Simulation summary

Within HSE06, the (100) surface of SrBe2N2 (space group I4/mcm) (11.2 Å film) is found to have a mean nearest-neighbour (NN) spacing of 1.781 Å, a geometric slab thickness excluding atomic radii of 10.04 Å and a minimum atomic pair distance r_min of 1.497 Å.
Within HSE06, the (001) surface of Sr3SiO (space group Pnma) (7.0 Å film) is found to have a mean nearest-neighbour (NN) spacing of 2.591 Å, a geometric slab thickness excluding atomic radii of 6.071 Å and a minimum atomic pair distance r_min of 2.390 Å.
Within r²SCAN, a (110)-oriented surface of IrNbTaTi (space group F4̄3m, #216) (d_slab = 13.4 Å) is found to have a mean nearest-neighbour (NN) spacing of 2.693 Å, a geometric slab thickness excluding atomic radii of 11.57 Å and a minimum atomic pair distance r_min of 2.619 Å.
Within PBEsol, a (110)-oriented surface of Rh₂MnZr (space group Fm3̄m, #225) (d_slab = 6.6 Å) is found to have a mean nearest-neighbour (NN) spacing of 2.648 Å, a geometric slab thickness excluding atomic radii of 4.512 Å and a minimum atomic pair distance r_min of 2.594 Å.
A (001)-oriented surface of B27 FeB (d_slab = 7.9 Å) was studied in PBEsol, where its mean nearest-neighbour (NN) spacing equals 1.910 Å, its geometric slab thickness excluding atomic radii equals 6.939 Å and its minimum atomic pair distance r_min equals 1.679 Å.
The (001) surface of InSnSe3 (space group P-1) (21.6 Å film) was studied in PBEsol, where its mean nearest-neighbour (NN) spacing equals 2.665 Å, its geometric slab thickness excluding atomic radii equals 21.02 Å and its minimum atomic pair distance r_min equals 2.587 Å.
Within r²SCAN, the (110) surface of Au3AgCu2 (space group P4/mmm) (8.0 Å film) is found to have a mean nearest-neighbour (NN) spacing of 2.679 Å, a geometric slab thickness excluding atomic radii of 6.263 Å and a minimum atomic pair distance r_min of 2.624 Å.
Within r²SCAN, a (100)-oriented surface of AgBaSb (space group I4₁md, #109) (d_slab = 4.7 Å) is found to have a mean nearest-neighbour (NN) spacing of 2.928 Å, a geometric slab thickness excluding atomic radii of 4.211 Å and a minimum atomic pair distance r_min of 2.703 Å.
Within PBEsol, a (112̄0)-oriented slab of ordered Hf₀.₅Ti₀.₅Ni (thickness ≈ 8 Å, indices referred to the ordered cell, Pt substituted for the outermost Ni) is found to have a mean nearest-neighbour (NN) spacing of 2.530 Å, a height difference Δz between the highest and lowest atoms of 6.479 Å and a nearest-neighbor distance between a substituted site and the rest of the film of 2.579 Å.
A (110)-oriented surface of AlCo₂W (space group P4/mmm, #123) (d_slab = 9.6 Å) was studied in r²SCAN, where its mean nearest-neighbour (NN) spacing equals 2.449 Å, its geometric slab thickness excluding atomic radii equals 8.070 Å and its minimum atomic pair distance r_min equals 2.383 Å.
Within r²SCAN, a (100)-oriented surface of AlGa₂PtLa (space group Imm2, #44) (d_slab = 12.8 Å) is found to have a mean nearest-neighbour (NN) spacing of 2.640 Å, a geometric slab thickness excluding atomic radii of 10.97 Å and a minimum atomic pair distance r_min of 2.429 Å.
The (100) surface of Ba3Al2Sn2 (space group Immm) (6.9 Å film) was studied in r²SCAN, where its mean nearest-neighbour (NN) spacing equals 3.042 Å, its geometric slab thickness excluding atomic radii equals 4.730 Å and its minimum atomic pair distance r_min equals 2.487 Å.
A (100)-oriented surface of Cu₂SrSiS₄ (space group I4̄2m, #121) (d_slab = 6.1 Å) was studied in HSE06, where its mean nearest-neighbour (NN) spacing equals 2.293 Å, its geometric slab thickness excluding atomic radii equals 5.670 Å and its minimum atomic pair distance r_min equals 2.118 Å.
A (100)-oriented surface of TaP (space group I4₁md, #109) (d_slab = 8.3 Å) was studied in r²SCAN, where its mean nearest-neighbour (NN) spacing equals 2.463 Å, its geometric slab thickness excluding atomic radii equals 6.761 Å and its minimum atomic pair distance r_min equals 2.363 Å.
Within r²SCAN, the (100) surface of YVGe (space group P4/nmm) (7.7 Å film) (remark: doubtful) is found to have a mean nearest-neighbour (NN) spacing of 2.657 Å, a geometric slab thickness excluding atomic radii of 5.935 Å and a minimum atomic pair distance r_min of 2.510 Å.
A (110)-oriented surface of AgCa₅ (space group P4/mmm, #123) (d_slab = 10.7 Å) was studied in r²SCAN, where its mean nearest-neighbour (NN) spacing equals 3.441 Å, its geometric slab thickness excluding atomic radii equals 8.248 Å and its minimum atomic pair distance r_min equals 3.033 Å.
Within r²SCAN, a (110)-oriented surface of AuNi₂La₂ (space group Cmmm, #65) (d_slab = 11.3 Å) is found to have a mean nearest-neighbour (NN) spacing of 2.608 Å, a geometric slab thickness excluding atomic radii of 10.04 Å and a minimum atomic pair distance r_min of 2.392 Å.
A (10-11) film of SrO (about 15 Å thick, with S for the outermost O) was studied in PBEsol, where its mean nearest-neighbour (NN) spacing equals 2.470 Å, its height difference Δz between the highest and lowest atoms equals 15.25 Å and its nearest-neighbor distance between a substituted site and the rest of the film equals 2.672 Å.
Within r²SCAN, a (110)-oriented surface of CrMo₂W (space group F4̄3m, #216) (d_slab = 4.3 Å) (remark: doubtful) is found to have a mean nearest-neighbour (NN) spacing of 2.548 Å, a geometric slab thickness excluding atomic radii of 2.121 Å and a minimum atomic pair distance r_min of 2.534 Å.
Within PBEsol, a (112̄0)-oriented slab of SnGa₂Au₂Sr (approximately 9 Å thick, with Cd on the outermost Au sites) is found to have a mean nearest-neighbour (NN) spacing of 2.791 Å, a height difference Δz between the highest and lowest atoms of 7.298 Å and a nearest-neighbor distance between a substituted site and the rest of the film of 2.697 Å.
A (010)-oriented surface of Pt₆Co₅W (space group Cmmm, #65) (d_slab = 5.7 Å) was studied in r²SCAN, where its mean nearest-neighbour (NN) spacing equals 2.655 Å, its geometric slab thickness excluding atomic radii equals 3.780 Å and its minimum atomic pair distance r_min equals 2.635 Å.
Within r²SCAN, a (001)-oriented surface of IrGe₄ (space group Ccce, #68) (d_slab = 11.4 Å) is found to have a mean nearest-neighbour (NN) spacing of 2.461 Å, a geometric slab thickness excluding atomic radii of 10.03 Å and a minimum atomic pair distance r_min of 2.368 Å.
Within PBEsol, the (100) surface of SnSeTe (space group C2/m) (5.8 Å film) is found to have a mean nearest-neighbour (NN) spacing of 2.816 Å, a geometric slab thickness excluding atomic radii of 3.485 Å and a minimum atomic pair distance r_min of 2.744 Å.
A (100)-oriented surface of SnPd₂Sc₂ (space group P4/mbm, #127) (d_slab = 7.5 Å) was studied in r²SCAN, where its mean nearest-neighbour (NN) spacing equals 2.756 Å, its geometric slab thickness excluding atomic radii equals 5.792 Å and its minimum atomic pair distance r_min equals 2.684 Å.
A (110)-oriented surface of Al₄Pd₃Mn (space group P4/mmm, #123) (d_slab = 4.2 Å) was studied in PBEsol, where its mean nearest-neighbour (NN) spacing equals 2.561 Å, its geometric slab thickness excluding atomic radii equals 2.174 Å and its minimum atomic pair distance r_min equals 2.545 Å.
Within r²SCAN, the (010) surface of LaNi2Al5 (space group Immm) (14.0 Å film) is found to have a mean nearest-neighbour (NN) spacing of 2.467 Å, a geometric slab thickness excluding atomic radii of 12.99 Å and a minimum atomic pair distance r_min of 2.265 Å.
Within r²SCAN, a (101̄0)-oriented surface of MnAgSe₂ (space group P3̄m1, #164) (d_slab = 6.5 Å) is found to have a mean nearest-neighbour (NN) spacing of 2.613 Å, a geometric slab thickness excluding atomic radii of 5.350 Å and a minimum atomic pair distance r_min of 2.542 Å.
A (112̄0)-oriented surface of AlCu₂Ni (space group R3m, #160) (d_slab = 3.9 Å) was studied in r²SCAN, where its mean nearest-neighbour (NN) spacing equals 2.399 Å, its geometric slab thickness excluding atomic radii equals 2.954 Å and its minimum atomic pair distance r_min equals 2.351 Å.
A (001)-oriented surface of CaGeO₃ perovskite (space group Pnma, #62) (d_slab = 10.5 Å) was studied in PBEsol, where its mean nearest-neighbour (NN) spacing equals 1.949 Å, its geometric slab thickness excluding atomic radii equals 9.836 Å and its minimum atomic pair distance r_min equals 1.761 Å.
A (001)-oriented surface of CoMg₄ (space group C2/c, #15) (d_slab = 11.7 Å) was studied in PBEsol, where its mean nearest-neighbour (NN) spacing equals 2.503 Å, its geometric slab thickness excluding atomic radii equals 10.48 Å and its minimum atomic pair distance r_min equals 2.230 Å.
A (100)-oriented surface of AlGa₂Zr (space group I4̄m2, #119) (d_slab = 5.8 Å) was studied in r²SCAN, where its mean nearest-neighbour (NN) spacing equals 2.673 Å, its geometric slab thickness excluding atomic radii equals 4.016 Å and its minimum atomic pair distance r_min equals 2.612 Å.
A (010)-oriented slab of SnAg₂Ba₂ (thickness ≈ 13 Å, indices referred to the ordered cell, Cu substituted for the outermost Ag) was studied in PBEsol, where its mean nearest-neighbour (NN) spacing equals 2.951 Å, its height difference Δz between the highest and lowest atoms equals 11.21 Å and its nearest-neighbor distance between a substituted site and the rest of the film equals 2.605 Å.